DFT results

a-In–Ga–Zn–O with cation ratio In:Ga:Zn = 4:2:3, In atom (with a share of the trapped electrons; neighbours O at 2.10, 2.13 and 2.23 Å; nearest metal Zn at 2.61 Å; 4.19 Å from the defect) at an O vacancy holding one H (charge -1; as H on metal; the missing O was bonded to 3 In and 1 Zn; nearest metals In at 2.2 Å, In at 2.2 Å, Zn at 2.3 Å, In at 2.3 Å and Ga at 3.2 Å); HSE06 on r²SCAN geometries (remark: such values missed their lab check, which had only other elements; a learned potential made the glass; it may ionize in a larger cell; metals trap two of the electrons, and in HSE06 such forms are almost never as stable as charge +1); quadrupole coupling constant C_Q of ¹¹⁵In: -266 MHz; EFG asymmetry parameter η: 0.76